Simulation summary

Task: estimate the LAK result for Ga₄PSb₃ in Cm, No. 8.
Answer: theoretical band gap 0.0 eV

Task: estimate the r2SCAN meta-GGA result for In6Al2N5P3 in Cm.
Answer: density of states within about 0.4 eV of the Fermi level 0.028 states/eV per atom